Calculated properties

[rev-vdW-DF2] HfO₂(-111) (monoclinic, hydroxylated, terminal OH 2.3/nm², bridging OH 2.3/nm²), band of the Si-H stretch of SiH bonded to Hf and two O (one mode per cell) at the reacting site after the step O-H* + SiH3(NSi2H6) → O-SiH3* + disilazane, 1.3 nm² supercell (remark: such values missed their lab check in r2SCAN+rVV10; the product may have lower forms): harmonic wavenumber = 2120 cm-1